First-principles data

| Crystal | Symmetry | Functional | Remark | Energy of mixing from TiS2 and NbS2 in the P-3m1 structure [meV/atom] |
|---|---|---|---|---|
| Ti$_3$NbS$_8$ | P$\bar{3}$m1 | PET-MAD-S 1.6 (machine-learned potential) | doubtful: it includes the strain energy of another functional's geometry | 0.782 |